We ran HSE06 + one-dimensional multiphonon theory on a substitutional lithium impurity at the gallium site in monoclinic gallium oxide (on the Ga site with 4 O neighbours at a mean 1.84 Å, net spin 3 μB at charge +1 and 2 μB at charge 0, in a metastable form at charge 0) (remark: the spin is unsure; the host also self-traps holes; such values missed their lab check badly, and real capture can be far faster) and found that its σp (direct multiphonon, 300 K, q = 0) is 7.5e-16 cm², its σp (direct multiphonon, 150 K, q = 0) is 1.2e-15 cm², its σp (direct multiphonon, 450 K, q = 0) is 5.4e-16 cm², its Cp (300 K, direct multiphonon capture, defect charge q = 0 before capture) is 4.5e-09 cm³/s and its Ea of the hole-capture cross-section σp(T) around 300 K (initial charge state q = 0) is -0.02 eV. When an oxygen self-interstitial in m-hafnium oxide (net spin 0 μB at charge +2 and 1 μB at charge +1) is calculated with r2SCAN + one-dimensional multiphonon theory with HSE06 coupling (remark: one charge would lose its carrier to a band; the host also self-traps holes; such values missed their lab check badly, and real capture can be far faster), the σp (direct multiphonon, 300 K, q = +1) is 4.4e-23 cm². We ran DD-r2SCAN + one-dimensional multiphonon theory with HSE06 coupling on Ge on N's site in wurtzite GaN (P63mc) (net spin 2 μB at charge +3 and 3 μB at charge +2) (remark: one charge is never the lowest (negative U); the same atoms are lower as another defect; the spin is unsure; the carrier changes its orbital on the way; one vibration describes it poorly; from an extrapolated curve; other routes probably dominate; depends on where the coupling is taken; such values missed their lab check badly, and real capture can be far faster) and found that its electron capture cross section by direct multiphonon emission at 300 K for the defect in charge state +3 is 3.6e-16 cm². We ran r2SCAN + one-dimensional multiphonon theory with HSE06 coupling on a substitutional silver impurity at the titanium site in rutile titanium dioxide (P4_2/mnm) (net spin 0 μB at charge -1 and 1 μB at charge -2, in a metastable form at charge -2) (remark: the spin is unsure; a lower electronic state was found; depends on the cell's size; depends on where the coupling is taken; such values missed their lab check badly, and real capture can be far faster) and found that its electron capture cross section by direct multiphonon emission at 300 K for the defect in charge state -1 is 2e-17 cm².